Calculated properties

Na3Tl3CoO8 in R-3m; r2SCAN; effective density of states for holes at room temperature 2.8e+20 cm⁻³; valence-band separation Ev1 − Ev2 within the VBM spin channel 0.00 eV; energy distance to the opposite-spin VBM 0.24 eV
GaCrV3Se8 in R3m; r2SCAN; effective density of states for holes at room temperature 2.3e+20 cm⁻³; valence-band separation Ev1 − Ev2 within the VBM spin channel 0.00 eV; energy distance to the opposite-spin VBM 0.34 eV
K3MnCl6 in P21/c; r²SCAN+U+rVV10; effective density of states for holes at room temperature 7.9e+20 cm⁻³; valence-band separation Ev1 − Ev2 within the VBM spin channel 0.00 eV; energy distance to the opposite-spin VBM 0.58 eV
Li7CmO6 in P1; r2SCAN; effective density of states for holes at room temperature 9.6e+19 cm⁻³; valence-band separation Ev1 − Ev2 within the VBM spin channel 0.70 eV; energy distance to the opposite-spin VBM 1.07 eV
RbPuV2O8 in C2/m; r2SCAN; effective density of states for holes at room temperature 1.7e+20 cm⁻³; valence-band separation Ev1 − Ev2 within the VBM spin channel 0.15 eV; energy distance to the opposite-spin VBM 0.69 eV
C8H16CuN8Ni in P-1; r²SCAN+rVV10; effective density of states for holes at room temperature 1e+21 cm⁻³; valence-band separation Ev1 − Ev2 within the VBM spin channel 0.77 eV; energy distance to the opposite-spin VBM 0.42 eV
CdCr2PaO8 in I-4m2; r²SCAN+U; effective density of states for holes at room temperature 4.6e+20 cm⁻³; valence-band separation Ev1 − Ev2 within the VBM spin channel 0.49 eV; energy distance to the opposite-spin VBM 2.23 eV
CuNb2O6 in C2; r2SCAN; effective density of states for holes at room temperature 3.5e+20 cm⁻³; valence-band separation Ev1 − Ev2 within the VBM spin channel 0.06 eV; energy distance to the opposite-spin VBM 0.52 eV
Pu(TeO3)2 in P2_1/c; r2SCAN; effective density of states for holes at room temperature 4.8e+20 cm⁻³; valence-band separation Ev1 − Ev2 within the VBM spin channel 0.00 eV; energy distance to the opposite-spin VBM 0.56 eV
La7VO7Se5 in Cmcm; r2SCAN; effective density of states for holes at room temperature 3.5e+20 cm⁻³; valence-band separation Ev1 − Ev2 within the VBM spin channel 0.00 eV; energy distance to the opposite-spin VBM 0.41 eV
CuV3O8 in P-1; r2SCAN; effective density of states for holes at room temperature 1.3e+20 cm⁻³; valence-band separation Ev1 − Ev2 within the VBM spin channel 1.07 eV; energy distance to the opposite-spin VBM 0.88 eV
Tl2PuSbTe4 in P2/m; r²SCAN+rVV10; effective density of states for holes at room temperature 2.4e+18 cm⁻³; valence-band separation Ev1 − Ev2 within the VBM spin channel 0.94 eV; energy distance to the opposite-spin VBM 0.13 eV
CsGaPu2Cl8 in P2/m; r²SCAN+rVV10; effective density of states for holes at room temperature 3.3e+20 cm⁻³; valence-band separation Ev1 − Ev2 within the VBM spin channel 0.00 eV; energy distance to the opposite-spin VBM 1.28 eV
SnRuIrO6 in P4_2nm; r2SCAN; effective density of states for holes at room temperature 1.8e+20 cm⁻³; valence-band separation Ev1 − Ev2 within the VBM spin channel 0.00 eV; energy distance to the opposite-spin VBM 0.26 eV
TlMnVBr6 in C2; r²SCAN+U+rVV10; effective density of states for holes at room temperature 3.1e+19 cm⁻³; valence-band separation Ev1 − Ev2 within the VBM spin channel 0.35 eV; energy distance to the opposite-spin VBM 0.36 eV
K2Na2Eu4Ta2O13 in C2/c; r2SCAN; effective density of states for holes at room temperature 7.9e+20 cm⁻³; valence-band separation Ev1 − Ev2 within the VBM spin channel 0.00 eV; energy distance to the opposite-spin VBM 0.86 eV
AcCr(PO4)2 in P-3; r²SCAN+U; effective density of states for holes at room temperature 5e+20 cm⁻³; valence-band separation Ev1 − Ev2 within the VBM spin channel 0.02 eV; energy distance to the opposite-spin VBM 0.92 eV
Tl2UI4F2 in C2/m; r²SCAN+U; effective density of states for holes at room temperature 4.3e+19 cm⁻³; valence-band separation Ev1 − Ev2 within the VBM spin channel 0.17 eV; energy distance to the opposite-spin VBM 0.53 eV
Eu3BiV4O16 in C222; r2SCAN; effective density of states for holes at room temperature 2.7e+20 cm⁻³; valence-band separation Ev1 − Ev2 within the VBM spin channel 0.04 eV; energy distance to the opposite-spin VBM 0.11 eV
MnFeF5 in C2/c; r²SCAN+U; effective density of states for holes at room temperature 7.5e+19 cm⁻³; valence-band separation Ev1 − Ev2 within the VBM spin channel 0.38 eV; energy distance to the opposite-spin VBM 1.99 eV
Tm2V2O7 pyrochlore; r²SCAN+U; effective density of states for holes at room temperature 1.6e+21 cm⁻³; valence-band separation Ev1 − Ev2 within the VBM spin channel 0.00 eV; energy distance to the opposite-spin VBM 1.23 eV
Ba3Fe3TaSi2O14 in P321; r²SCAN+U; effective density of states for holes at room temperature 1.2e+20 cm⁻³; valence-band separation Ev1 − Ev2 within the VBM spin channel 0.07 eV; energy distance to the opposite-spin VBM 0.23 eV
KInNbCl6 in P-31c; r²SCAN+rVV10; effective density of states for holes at room temperature 2.3e+20 cm⁻³; valence-band separation Ev1 − Ev2 within the VBM spin channel 0.00 eV; energy distance to the opposite-spin VBM 1.29 eV
SrRuF6 in P-1; r2SCAN; effective density of states for holes at room temperature 1.5e+21 cm⁻³; energy distance to the opposite-spin VBM 0.73 eV
Cs2(O2)Cl in C2/m; r²SCAN+rVV10; effective density of states for holes at room temperature 3.9e+20 cm⁻³; valence-band separation Ev1 − Ev2 within the VBM spin channel 2.62 eV; energy distance to the opposite-spin VBM 0.45 eV
GeV2O6 in P-1; r²SCAN+U; effective density of states for holes at room temperature 2.3e+20 cm⁻³; valence-band separation Ev1 − Ev2 within the VBM spin channel 0.33 eV; energy distance to the opposite-spin VBM 1.35 eV
Hg3MnS2F6 in P-3m1; r²SCAN+U+rVV10; effective density of states for holes at room temperature 2.2e+20 cm⁻³; valence-band separation Ev1 − Ev2 within the VBM spin channel 0.00 eV; energy distance to the opposite-spin VBM 0.16 eV
C2H18MnN2O12S2 in P-1; r²SCAN+U+rVV10; effective density of states for holes at room temperature 9.8e+20 cm⁻³; valence-band separation Ev1 − Ev2 within the VBM spin channel 0.01 eV; energy distance to the opposite-spin VBM 1.27 eV
FrEuCl3 in P4/mbm; r²SCAN+rVV10; effective density of states for holes at room temperature 1.3e+21 cm⁻³; valence-band separation Ev1 − Ev2 within the VBM spin channel 0.00 eV
Rb2VCl6 in Immm; r²SCAN+U+rVV10; effective density of states for holes at room temperature 8.7e+19 cm⁻³; valence-band separation Ev1 − Ev2 within the VBM spin channel 0.30 eV; energy distance to the opposite-spin VBM 0.37 eV
Rb3CrBr6 in R-3c; r²SCAN+U+rVV10; effective density of states for holes at room temperature 4.1e+20 cm⁻³; valence-band separation Ev1 − Ev2 within the VBM spin channel 0.00 eV; energy distance to the opposite-spin VBM 0.00 eV
NaCoMnCl6 in C2/c; r²SCAN+U; effective density of states for holes at room temperature 3.1e+20 cm⁻³; valence-band separation Ev1 − Ev2 within the VBM spin channel 0.00 eV; energy distance to the opposite-spin VBM 0.27 eV